Simulation summary

* Nb<sub>2</sub>Au (No. 139): r²SCAN calculated density 11.82 g cm⁻³, cohesive energy per atom 5.40 eV atom⁻¹, density of states at the Fermi energy 1.077 per eV per atom
* BaLaScO<sub>4</sub> (No. 129): GGA-PBE cell volume per atom 16.1 Å^3/atom
* K<sub>2</sub>Ti<sub>2</sub>Bi<sub>2</sub>O (No. 139), double counting: fixed, kelvin: 600: PBEsol+DMFT at 600 K with a fixed double counting share of the density of states projected onto magnetic ions at the poorer gap edge in dynamical mean-field theory (0 if there is no gap or a wide band sets it) 0.0 %
* UWN<sub>2</sub> (No. 62): r²SCAN maximum local moment m<sub>max</sub> 1.49 μ_B, spontaneous magnetization 0.45 T, magnitude of the spin polarisation of the Fermi-level density of states 72 %, energetic preference for ferromagnetism over the lowest-lying alternative ordering 23 meV per magnetic atom
* Sr<sub>2</sub>PtGeO<sub>6</sub> (No. 87): r²SCAN magnetic moment 0.00 μ_B/atom
* K2ZnAc2S5 (P3m1): r²SCAN+rVV10 magnetic moment 0.00 μ_B/atom
* BaGaGe<sub>5</sub> (No. 119): r²SCAN calculated density 5.42 g cm⁻³, cohesive energy per atom 3.65 eV atom⁻¹, density of states at the Fermi energy 0.334 per eV per atom
* KFeO(TeO<sub>3</sub>) (No. 143): r²SCAN+rVV10 calculated density 4.59 g cm⁻³, signed distance to the hull of all other phases (positive above) 126 meV atom⁻¹, cohesive energy per atom 4.30 eV atom⁻¹
* Ce<sub>2</sub>Ta<sub>5</sub>O<sub>9</sub> (No. 123): GGA-PBE maximum local moment m<sub>max</sub> 1.22 μ_B, spontaneous magnetization 0.15 T, magnitude of the spin polarisation of the Fermi-level density of states 78 %, energetic preference for ferromagnetism over the lowest-lying alternative ordering 27 meV per magnetic atom
* VReCl<sub>6</sub> (No. 162): HSE cell volume per atom 31.4 Å^3/atom
* Hg3S2 (C2/m): r²SCAN+rVV10 calculated density 8.82 g cm⁻³, signed distance to the hull of all other phases (positive above) 58 meV atom⁻¹, cohesive energy per atom 1.81 eV atom⁻¹
* Hf<sub>2</sub>WRe<sub>3</sub> (No. 40): r²SCAN calculated density 17.52 g cm⁻³, signed distance to the hull of all other phases (positive above) -10 meV atom⁻¹, cohesive energy per atom 7.61 eV atom⁻¹, density of states at the Fermi energy 0.79 per eV per atom
* Cs<sub>2</sub>OsCl<sub>6</sub> (cesium hexachloroosmate) (No. 225): r²SCAN+rVV10 magnetic moment 0.22 μ_B/atom
* CsAuICl2 (I4/mmm): HSE calculated band gap 1.86 eV
* Rh7Al6 (R-3m): r²SCAN magnetic moment 0.00 μ_B/atom
* TiN (titanium mononitride) (No. 221): r²SCAN calculated band gap 0.00 eV [expt.: TiN (phase not stated): band gap = 0 eV (metallic, no gap)]